First-principles data

Compound & Symmetry & System & Method & Remark & Result & lab value \\
\hline
intermetallic CaMgZn2Al & I-4m2 & - & r²SCAN & - & DOS within ~0.2 eV of EF 0.478 states/eV per atom & - \\
wurtzite magnesium telluride & P6_3mc & point defect Co_Mg, site fraction 1/24 & r2SCANh & - & calculated largest eigenvalue gap in the neighborhood of the Fermi level 2.712 eV; calculated occupied-unoccupied gap 2.712 eV; net μ_spin per cell 3 μ_B; maximum atom-resolved spin moment 2.568 μ_B & undoped MgTe (β, wurtzite, P63mc): band gap 3.49 eV (direct) \\
lanthanum manganese gold nitride (La2MnAuN) & P4/mmm & point defect Co_Mn, Co doping level: 25% & HSE06 & doubtful & net μ_spin per cell 7.39 μ_B; maximum atom-resolved spin moment 3.924 μ_B & - \\
ScSeS & C2/m & (110) surface, 14.5 Å film & HSE06 & - & VBM depth below vacuum 4.68 eV & - \\
barium strontium rhodium germanide (BaSrRhGe) & R3m & (11-20) face, 8.6 Å slab & HSE06 & - & calculated VBM–CBM gap 0.00 eV & - \\
indium antimonide (In3Sb2) & P-3m1 & (10-10) face, 12.7 Å slab & PBEsol & - & work function φ 4.32 eV & - \\
ThIn2PbTe4 & P2/m & Br substituting for Te (next to 3 In, 2 Pb and 1 Th), 1 in 16 & r²SCAN & doubtful: the moment doesn't fit the electron count, so bands are partly filled on this k-mesh & calculated largest eigenvalue gap in the neighborhood of the Fermi level 0.624 eV; calculated occupied-unoccupied gap 0.000 eV & - \\
Y2Pt6P & R-3m & (0001) surface, 17.0 Å film & PBEsol & - & γ_surf 1.17 J/m^2 & - \\